We ran HSE06 on a cadmium substitutional on aluminum ($\mathrm{Cd_{Al}}$) in Ti$_3$AlC [R-3m] (substituted fraction x = 1/7) and found that its substitution energy E$_{sub}$ is 0.61 eV.
When S substituting for O (site 1 of 2) in MgBi2O6 [P42/mnm] (1 in 24) is calculated with HSE06 (remark: doubtful: it includes the strain energy of another functional's geometry), the substitution energy E$_{sub}$ is 3.03 eV.
We ran r2SCAN+SOC on Bi substituting for Sb (next to 3 Hf and 2 Mo) in HfMoSb4 [Cm] (1 in 32) (remark: doubtful: it includes the strain energy of another functional's geometry) and found that its substitution energy E$_{sub}$ is 0.64 eV.
We ran PBEsol on a mercury substitutional on indium ($\mathrm{Hg_{In}}$) (site 1 of 5) in Ba$_2$In$_7$Al [C222] (substituted fraction x = 1/21) and found that its substitution energy E$_{sub}$ is -0.12 eV.
We ran PBEsol on As substituting for S (site 3 of 4) in Pb7SnS8 [P4/mmm] (1 in 16) (remark: doubtful) and found that its substitution energy E$_{sub}$ is 1.57 eV.
We ran HSE06 on a titanium substitutional on tantalum ($\mathrm{Ti_{Ta}}$) (site 1 of 4) in Ta$_5$Nb$_2$MoC$_8$ [C2/m] (substituted fraction x = 1/10) (remark: doubtful: it includes the strain energy of another functional's geometry) and found that its substitution energy E$_{sub}$ is -0.89 eV.
When a lead substitutional on indium ($\mathrm{Pb_{In}}$) in InCoF$_6$ [R-3] (substituted fraction x = 1/4) is calculated with r2SCAN (remark: doubtful: the run may have ended in a false, metastable or unconverged electronic or spin state), the substitution energy E$_{sub}$ is 1.52 eV.
We ran PBEsol on an antimony substitutional on phosphorus ($\mathrm{Sb_{P}}$) (site 2 of 2) in CaP [P-62m] (substituted fraction x = 1/36) and found that its substitution energy E$_{sub}$ is 0.81 eV.
We ran PBEsol on Ga substituting for Al in CaCu2AlS4 [I-42m] (1 in 4) and found that its substitution energy E$_{sub}$ is 0.90 eV.
We ran r2SCAN on a selenium substitutional on silicon ($\mathrm{Se_{Si}}$) in chalcopyrite CdSiAs$_2$ (substituted fraction x = 1/10) and found that its substitution energy E$_{sub}$ is 2.25 eV.
When an iron substitutional on cobalt ($\mathrm{Fe_{Co}}$) (site 2 of 3) in La$_2$Co$_5$B$_4$ [Fmmm] (substituted fraction x = 1/15) is calculated with r2SCAN+rVV10, the substitution energy E$_{sub}$ is 0.36 eV.
We ran HSE06 on Hg substituting for Al (site 1 of 3) in InGa4Al3As8 [Pm] (1 in 6) and found that its substitution energy E$_{sub}$ is 2.18 eV.
We ran PBEsol on Sn substituting for Sb in Ti6CSb [R-3] (1 in 4) and found that its substitution energy E$_{sub}$ is 0.36 eV.
When K substituting for Sr (site 2 of 2) in Sr3ScTa2O9 [P-3m1] (1 in 6) is calculated with SevenNet-l3i5 (machine-learned potential), the substitution energy E$_{sub}$ is 0.24 eV.
We ran HSE06 on a phosphorus substitutional on bismuth ($\mathrm{P_{Bi}}$) in BaLaNiBiO$_6$ [Cm] (substituted fraction x = 1/4) (remark: doubtful: it includes the strain energy of another functional's geometry) and found that its substitution energy E$_{sub}$ is -10.10 eV.
When a lutetium substitutional on hafnium ($\mathrm{Lu_{Hf}}$) (site 1 of 2) in HfSnS$_4$ [P3m1] (substituted fraction x = 1/6) is calculated with r2SCAN+rVV10 (remark: doubtful), the substitution energy E$_{sub}$ is 0.60 eV.